r2SCAN+rVV10 run on monoclinic KCoSe2 [C2/c] finished: largest atomic magnetic moment = 2.30 Bohr magnetons, magnetisation μ0M = 0.00 T, min(E_non-FM) − EFM = -74 meV per magnetic atom
DFT-r2SCAN run on monoclinic MgSc2S4 [C2/m] finished: shear modulus of elasticity = 37 GPa, Young's modulus of elasticity = 94 GPa
DFT-r2SCAN run on triclinic Zn3MnVN4 [P1] finished: crystal density = 5.68 g/cm3, E_hull (compound itself excluded from the hull) = 66 meV atom⁻¹, cohesion energy = 3.96 eV atom⁻¹, N(EF) = 0.09 per eV per atom
r2SCAN+rVV10 run on trigonal Zn2MnWS6 [P3] finished: crystal density = 4.72 g/cm3, E_hull (compound itself excluded from the hull) = 104 meV atom⁻¹, cohesion energy = 4.17 eV atom⁻¹, N(EF) = 0.05 per eV per atom
r2SCAN+rVV10 run on monoclinic Gd2PdAuSe5 [P21/m] finished: volume per atom = 22.5 Å³/atom
DFT-r2SCAN run on HfMnZn2 [P3m1] finished: calculated VBM–CBM gap = 0.00 eV
r2SCAN+U run on Cu4FeAl3O8 [P2/m] finished: total magnetic moment per atom = 0.00 μB/atom
r2SCAN+U+rVV10 run on triclinic CuFe(CO3)2 [P-1] finished: calculated direct band gap = 0.60 eV
r2SCAN+rVV10 run on zincblende HgO finished: total magnetic moment per atom = 0.00 μB/atom
DFT-r2SCAN run on Sr2ZnGeS5 [C2/c] finished: crystal density = 3.56 g/cm3, E_hull (compound itself excluded from the hull) = 119 meV atom⁻¹, cohesion energy = 4.01 eV atom⁻¹
r2SCAN+U+rVV10 run on monoclinic CrVF7 [P21/c] finished: largest atomic magnetic moment = 2.39 Bohr magnetons, magnetisation μ0M = 0.00 T, min(E_non-FM) − EFM = -4 meV per magnetic atom
DFT-r2SCAN run on (010)-oriented orthorhombic Nb7O8 surface [Cmmm] finished: surface energy σ = 0.62 J/m2